DFT results

ScIn₂N₃ (scandium indium nitride) [P3̄m1] was studied in DFT-PBEsol, where its bulk modulus equals 190 GPa.

Within MACE-MPA-0+D3(BJ) (machine-learned potential), Ag₂ZnSnS₃Te [Cm] is found to have a bulk modulus of 51 GPa.

Within DFT-PBEsol, LaAgPt₂Zn₂ intermetallic [Cccm] is found to have a bulk modulus of 135 GPa.

Ba₂SrCaSe₄ (barium strontium calcium selenide) [Cmmm] was studied in PET-OMat-S+D3(BJ) (machine-learned potential), where its bulk modulus equals 42 GPa.

Within DFT-PBEsol, Zn₃S₂Te [R3m] is found to have a bulk modulus of 65 GPa.

CaZnSi2N4 [I-4] was studied in DFT-PBEsol, where its bulk modulus equals 162 GPa.

Within DFT-PBEsol, CuSi₂P₃ [Imm2] is found to have a bulk modulus of 105 GPa.

TiAlN₂ (titanium aluminum nitride) [P4/mmm] was studied in PET-OMAD-S (machine-learned potential), where its bulk modulus equals 227 GPa.

Within rev-vdW-DF2, YRh2PtB [P4/mmm] is found to have a bulk modulus of 194 GPa.

BaSnWO₆ (barium tin tungsten oxide) [P312] was studied in DFT-HSE06, where its bulk modulus equals 90 GPa.

Within DFT-PBEsol, ordered MgTe₀.₂₅S₀.₇₅ [Cm] is found to have a bulk modulus of 50 GPa.

Within DFT-r2SCAN, PtAl₄ intermetallic [I4/mmm] is found to have a bulk modulus of 121 GPa.